DFT results

| Crystal | Space group | System | Method | Remark | Defect formation enthalpy ΔH_f [eV] |
|---|---|---|---|---|---|
| YLF (YLF) | - | neutral Y vacancy, 24-atom cell, from the pure elements | hybrid DFT (HSE06) | doubtful: the cell, or its vacuum, may be too small for this result | 20.82 |
| NiSi₈Ti₅Zr₂ | Pm | neutral Ti-on-Si antisite (site 8 of 8), 32-atom cell, from the pure elements | hybrid DFT (HSE06) | doubtful: it includes the strain energy of another functional's geometry | 2.79 |
| CaCuS₂ScTe | Cmcm | neutral Sc vacancy, 36-atom cell, from the pure elements | DFT-PBEsol | - | 4.97 |
| Ga₂In₂IrSr | Pmma | neutral interstitial Ir, 24-atom cell, from the pure elements | DFT (r2SCAN) | - | 0.42 |